Within GGA-PBEsol, a (010)-oriented Co1 Ir1 surface (No. 62) (d_slab = 8.4 Å) is found to have a work function of 5.42 eV.

Within r²SCAN, Ge1 Ni12 Zn3 (No. 229) is found to have an electronic density of states near the Fermi level (within about 0.4 eV) of 0.777 states/eV per atom, an electron spin polarization in an energy window around E_F of -51.57 % and a max. atomic spin moment m_s of 0.417 μ_B.

A 2D sheet of Sb2 Se1 Te2 (No. 11) (thickness of 2 layers) was studied in LDA, where its VBM depth below vacuum equals 5.11 eV.

Within MACE-MPA-0+D3(BJ) (machine-learned potential), ordered Ba0.5Sr0.5O (No. 123) is found to have a G_VRH of 45.50 GPa, an E_Hill of 114.4 GPa, a single-crystal elastic constant C11 of 136.2 GPa, a single-crystal elastic constant C12 of 55.91 GPa, a single-crystal elastic constant C13 of 42.63 GPa and a single-crystal elastic constant C33 of 152.7 GPa.

B4 Mo3 Ta1 W4 (No. 38) was studied in GGA-PBEsol (remark: doubtful: the cell and its end members may not have kept one structure), where its ΔE_mix vs. P4/mbm TaWB and P4/mbm MoWB equals -2.683 meV atom⁻¹.

Within r²SCAN, a P_{C} center in C1 Mg2 N1 Ti4 (No. 164) (sublattice concentration 1/4) is found to have an a-axis length of 3.117 Å, a cell parameter along the c axis of 14.71 Å, a mean dopant–neighbour distance over the 6 closest atoms of 2.299 Å and a lattice volume change on a per-atom basis of 2.913 %.

The (100) surface of BeHg3Te4 (I-42m) (9.4 Å film) was studied in HSE, where its electron affinity (EA) equals 4.49 eV.

Within rev-vdW-DF2, La5GeSe4 (I4/m) is found to have an electronic density of states near the Fermi level (within about 0.4 eV) of 0.446 states/eV per atom.

Within SevenNet-0 (machine-learned potential), Ag3 Au1 C8 K4 (No. 69) is found to have a cell volume per atom of 25.8 Å³/atom.

Within GGA-PBEsol, β-CoGa is found to have an electronic density of states near the Fermi level (within about 0.4 eV) of 0.625 states/eV per atom.

a (010)-oriented Ag1 Cu1 La2 surface (No. 31) (d_slab = 7.5 Å) was studied in r²SCAN, where its work function equals 2.34 eV.

Within r²SCAN, a (11-20) surface slab of Ni1 Si2 Sr1 (approximately 10 Å thick, indexed in the ordered unit cell, with Ir on the outermost Ni sites) is found to have a work function of 3.41 eV.

A Mn_{Se} center in gray Se (5.56% Mn-doped) was studied in HSE, where its computed E_gap (HOMO-LUMO) equals 0.000 eV, its total spin magnetic moment of the cell equals 3 μ_B and its max. atomic spin moment m_s equals 3.987 μ_B.

Within r²SCAN, a Mg_{V} center in paramontroseite VO2 (sublattice concentration 1/8) is found to have an electronic density of states near the Fermi level (within about 0.4 eV) of 0.271 states/eV per atom, an electron spin polarization in an energy window around E_F of 84.17 %, a total spin magnetic moment of the cell of 5 μ_B and a max. atomic spin moment m_s of 1.148 μ_B.

a (111)-oriented fluorite-type UN2 surface (d_slab = 18.1 Å) was studied in HSE, where its electron affinity (EA) equals 4.42 eV.

A neutral N vacancy (site 3 of 3) in Hf3CN2 (P4/mmm) (48-atom cell) was studied in SG4, where its electronic density of states near the Fermi level (within about 0.4 eV) equals 0.241 states/eV per atom.